DFT results

r2SCAN ΔSCF on r2SCAN+rVV10 geometries gives a surface O atom (bonded to Ga and 2 In; 2.9 Å below the adsorbate-free surface's top heavy atom) beside reacted InEt3 (split into C4H10In (on O) and C2H5 (on In)) on clean amorphous InGaZnO4 (surface coverage 0.86 nm⁻²) (remark: its lab check passed, but had no case like this; one small patch, and a learned potential made the glass; other products may be lower) a binding energy E_b of the oxygen 1s level with respect to the vacuum level of the surface without adsorbates (calibrated to one measured line) of 535.94 eV, a XPS chemical shift of O 1s from the substrate component of -0.10 eV, an initial-state part of BE(O 1s) − BE(substrate O 1s) of 0.08 eV and an O 1s XPS shift due to final-state effects, measured from the substrate's own peak of -0.18 eV.
r2SCAN predicts that carbon on a lattice site adjacent to a chlorine interstitial (C_Si–Cl_i) in c-Si (charge +1, C1 symmetry, local vibrational mode: the highest of 3, mainly a stretch of Si-C) has a ¹²C→¹³C isotope shift of the harmonic frequency for the defect's C atom of -20.7 cm-1 and a ²⁸Si→³⁰Si isotope shift of the harmonic frequency for one Si atom 1.93 Å from the defect's C of -3.6 cm-1.
scalar-relativistic MP2 predicts that the isolated neutral B–Na diatomic system (lowest-energy electronic solution found, classical scattering integral over the repulsive part of the pair potential, energy as E_CM) (remark: not checked against measurements) has a σ_m at 100 eV of 1.43 Å², a σ_m at 300 eV of 0.721 Å², a σ_m at 1000 eV of 0.273 Å² and a σ_m at 3000 eV of 0.0877 Å².
r2SCAN (VASP) predicts that Fe on Ga's site at the extrinsic stacking fault on (111) in GaAs in F-43m (charge 0, relative to its site in the bulk) (remark: not checked against measurements) has a relative defect energy ΔE at a cubic (k) site 1.2 Å from the fault mid-plane towards the anion-polar face of -0.009 eV, a site energy at 2.0 Å from the fault center toward the cation face (hexagonal stacking) of -0.023 eV, a relative defect energy ΔE at a hexagonal (h) site 4.5 Å from the fault mid-plane towards the anion-polar face of -0.027 eV, an E_seg (cubic stacking, 5.3 Å from the fault midplane toward the cation face) of -0.007 eV and an E_seg (cubic stacking, 8.6 Å from the fault midplane toward the cation face) of 0.001 eV.